Calculated properties

[hybrid DFT (HSE06)] Ru-Co-Cu-Al compound Ru₂Co₂CuAl₅ in P4/mmm, no. 123 (remark: doubtful: it includes the strain energy of another functional's geometry): ΔE_f = -0.60 eV per atom
[rev-vdW-DF2] Zn-Ga-Bi compound ZnGaBi in F-43m, no. 216 (remark: doubtful: it includes the strain energy of another functional's geometry): ΔE_f = 0.11 eV per atom
[DFT (PBEsol)] Ag4SiGeSe2Te4 in Cm: ΔE_f = -0.06 eV per atom
[HSE06+D3(BJ)] TaMoS3Se in Pmc21 (remark: doubtful: it includes the strain energy of another functional's geometry): ΔE_f = -1.07 eV per atom
[DFT (r2SCAN)] LaAl3S6 in R3: ΔE_f = -1.44 eV per atom
[rMS-RPBEl] CaPdAgSi₂ (calcium palladium silver silicide) in I-4m2, no. 119 (remark: doubtful: it includes the strain energy of another functional's geometry): ΔE_f = -0.49 eV per atom
[DFT (PBEsol)] CaCu₃GeO₁₂Si₃ in R-3, no. 148: ΔE_f = -1.94 eV per atom
[PET-OMat-S (machine-learned potential)] Co-Ni compound Co₃Ni₅ in Cmmm, no. 65: ΔE_f = 0.00 eV per atom
[PET-MAD-S 1.6+D3(BJ) (machine-learned potential)] Sr₂CaI₆ (strontium calcium iodide) in C2/m, no. 12: ΔE_f = -2.17 eV per atom
[MACE-MPA-0 (machine-learned potential)] Ag₇AuGa₂Sb (silver gold gallium antimonide) in Cm, no. 8: ΔE_f = -0.02 eV per atom
[DFT (PBEsol)] U-Pd-Pt-In compound U₃Pd₂PtIn₃ in P-6, no. 174: ΔE_f = -0.22 eV per atom
[DFT (r2SCAN)] Cs₂ZnSnTe₄ (cesium zinc tin telluride) in I-42m, no. 121: ΔE_f = -0.80 eV per atom
[DFT (PBEsol)] PtNi2 in Cmcm: ΔE_f = -0.07 eV per atom
[DFT (LDA)] Ta₃Zn₂N (tantalum zinc nitride) in P4₁32, no. 213 (remark: doubtful: it includes the strain energy of another functional's geometry): ΔE_f = -0.68 eV per atom
[hybrid DFT (HSE06)] KSe₄SiY in P2₁, no. 4: ΔE_f = -1.40 eV per atom
[DFT (r2SCAN)] Sr-Ca-Ag compound Sr₂CaAg₆ in P6/mmm, no. 191: ΔE_f = -0.26 eV per atom